Simulation summary

Task: estimate the PBEsol+D3 result for the (010) surface of orthorhombic BaCl2 [Pnma] (4.7 Å film).
Answer: calculated electronic band gap 5.72 eV

Task: estimate the PBEsol result for a film, in (11-20) orientation, of InGaSb2 (indium gallium antimonide) (roughly 9 Å in thickness, outermost Sb sites occupied by As).
Answer: electron affinity χ 3.90 eV

Q: What does RPBE give for the (001) surface of CoCu2 [I4/mmm] (16.9 Å film)?
A: The work function Φ is 4.37 eV.

Task: estimate the PBE result for In2AlSb2As (010) [Imm2] (film 19.9 angstroms in thickness).
Answer: valence band maximum below the vacuum level 4.41 eV

Task: estimate the PBEsol result for Hf2CH (11-20) [R-3m] (film 9.8 angstroms in thickness).
Answer: work function Φ 3.45 eV

Q: What does PET-OMAD-S (machine-learned potential) give for Zr4PtZn [C2/m]?
A: The E_f is -0.46 eV/atom.

Q: What does r2SCAN give for the (100) face of HfZr3N4 (hafnium zirconium nitride) [Imm2] (film 4.7 angstroms in thickness)?
A: The DOS near E_F (about ±0.2 eV) is 0.621 states/eV per atom.

Task: estimate the SCAN result for TiO2 [P42/nmc].
Answer: calculated electronic band gap 2.89 eV
In the lab, TiO2 (tetragonal) shows a band gap of 3.1 eV.